Simulation summary

r2SCAN+SOC predicts that Ti substituting for W in HfNb3WC5 in R3m (1 in 4) has a DOS near EF (about ±0.4 eV) of 0.296 states/eV per atom.
HSE06 predicts that Ga substituting for Li in Li3BaNb4O12 in Im-3 (1 in 6) has a DOS near EF (about ±0.4 eV) of 0.125 states/eV per atom.
HSE06 predicts that a neutral vanadium monovacancy (v(V)) (site 9 of 9) in triclinic V9S8 in P1 (34-atom supercell) (remark: doubtful: the average over energy may be far from the value at the Fermi level itself, and can even change the other way) has a DOS near EF (about ±0.4 eV) of 0.373 states/eV per atom.
PBEsol predicts that neutral antisite vanadium on the aluminum sublattice in tetragonal V2CoAl in I4/mmm (32-atom supercell) has a DOS near EF (about ±0.4 eV) of 0.948 states/eV per atom, a spin polarization around the Fermi energy of 0.51 % and a largest atomic spin magnetic moment of 0.373 μB.